According to r²SCAN+rVV10, NH3 on a Ge(100)-(2×1) slab whose dimers each hold one OH and one H, with all OH on the same side of the row (0.78 intact molecules per nm²) has an adsorption-induced deformation energy of the surface of 0.12 eV, a molecular deformation energy on adsorption of 0.00 eV, an interaction energy of adsorbate and substrate frozen in their adsorbed geometries of -0.80 eV, a nonlocal dispersion contribution to the adsorption energy of -0.12 eV, a ΔZPE_ads of 0.09 eV and a highest harmonic ν̃ of the adsorbate of 3576 cm⁻¹.

According to r²SCAN+rVV10, atomic N adsorbed on hydroxylated wurtzite ZnO(0001), with 5.6 bridging OH per nm² (adsorbate surface density 0.92 × 10¹⁸ m⁻²) (remark: the slab has an unscreened polarization field; a bond of the surface opens) has an adsorption-induced deformation energy of the surface of 1.93 eV, an interaction energy of adsorbate and substrate frozen in their adsorbed geometries of -3.75 eV, a nonlocal dispersion contribution to the adsorption energy of -0.08 eV, a ΔZPE_ads of 0.10 eV and a highest harmonic ν̃ of the adsorbate of 1014 cm⁻¹.